DFT results

Crystal	Case	Functional	Remark	Result
Ru(0001) slab with an ordered (2×2) overlayer of O adatoms in threefold hcp positions (¼ monolayer)	Si atom (bonded to 4 Cl) of intact adsorbed SiCl4, adsorbed at a surface density of 0.99 × 10¹⁴ per cm²	r²SCAN on r²SCAN+rVV10 geometries	at best metastable, as a reacted form is lower	ground-state QTAIM charge of Si 2.88 e; Bader atomic charge q(Si) in the core-hole final state, hole charge counted 2.02 e; adsorbate Bader electron gain in the core-hole state (overstates charge transfer) 0.77
bare NiSi(010), in the setting Pnma, whose b is the shortest axis	surface Si atom (bonded to 4 Ni and Si, and to Si of the adsorbate; 0.1 Å above the adsorbate-free surface's top heavy atom) beside reacted SiH4 (split into SiH3 (on Ni and Si) and H (on Si)), coverage 0.89 per nm²	r²SCAN on r²SCAN+rVV10 geometries	the thin slab distorts; the surface is metastable, as it has a lower form; other products may be lower	ground-state QTAIM charge of Si 0.30 e; Bader atomic charge q(Si) in the core-hole final state, hole charge counted -0.77 e